When cubic CdS(110) covered by TmTl(110) is calculated with r2SCAN+rVV10 with HSE06 band edges (remark: this method failed a lab check: a barrier's change between two metals on one substrate; 4f levels left out), the electron barrier height is -0.19 eV and the hole barrier height is 2.30 eV.
We ran r2SCAN+rVV10 on a film of InGaAs2(100) [zincblende (110)] on CdSnAs2(110) (remark: not checked against measurements) and found that its valence band discontinuity ΔEv (positive if higher in the film) is 0.05 eV and its conduction band discontinuity ΔEc (positive if higher in the film) is 0.28 eV.
We ran DFT (r2SCAN) on Ga in place of Si at the interface of NiSi(001) on Si(001) (1.12×10¹⁴ per cm²) (remark: the contact is strongly strained; an idealized interface; this method failed its lab check) and found that its E(impurity at interface) − E(impurity in bulk Si) is -1.00 eV, its dopant energy at the interface relative to that in bulk NiSi is -0.33 eV and its solute partitioning energy from silicon into NiSi is -0.66 eV.
We ran HSE06+SOC on the junction between GaSb and AlAsSb (Sb content 81.25%) (substrate: GaSb(110)) and found that its conduction band discontinuity ΔEc (positive if higher in the second layer) is 0.352 eV, its valence band discontinuity ΔEv (positive if higher in the first layer) is 0.543 eV, its calculated energy gap of the first layer is 0.593 eV and its calculated energy gap of the second layer is 1.489 eV.
We ran HSE06+SOC on the junction between Ge and SiGe (Ge content 81.25%) (substrate: Si0.25Ge0.75(001)) and found that its conduction band discontinuity ΔEc (positive if higher in the second layer) is 0.035 eV, its valence band discontinuity ΔEv (positive if higher in the first layer) is 0.194 eV, its calculated energy gap of the first layer is 0.704 eV and its calculated energy gap of the second layer is 0.932 eV.
We ran r2SCAN+rVV10 on ZrMo2(111)/Zr2N2S(0001) (remark: this method failed a lab check: work of separation) and found that its interfacial work of separation is 3.03 J/m^2.
When Co_Ti at the C49-TiSi2(010)/Si(001) interface (1.69 × 10¹⁴ atoms per square centimeter) is calculated with DFT (r2SCAN) (remark: another sort of site lies lower; the contact is strongly strained; a lone dopant may differ; an idealized interface; this method failed its lab check), the segregation energy E_seg referenced to C49-TiSi2 bulk (negative = favors interface) is -1.70 eV.
When Mo(110) on BaWO4(001) (scheelite structure) is calculated with r2SCAN+rVV10, the interfacial separation is 1.47 Å.